| Compound | Case | Method | Remark | net Mo growth per cycle at 300 °C [atoms/nm²] | net Mo growth per cycle at 400 °C [atoms/nm²] |
|---|---|---|---|---|---|
| thermal ALD cycle MoOCl$_{4}$ / purge / N$_{2}$H$_{4}$ / purge for Mo on Mo(111) | doses: 10 Pa for 2 s then 100 Pa for 10 s, with 5 s purges | a mean-field microkinetic model on rev-vdW-DF2 (worse than guessing on published processes) | this model missed its lab check; saturation is unsure, as dense layers rebuild the surface; etching; that may be false, as this functional puts deposition too far uphill | -0.98 | -3.8 |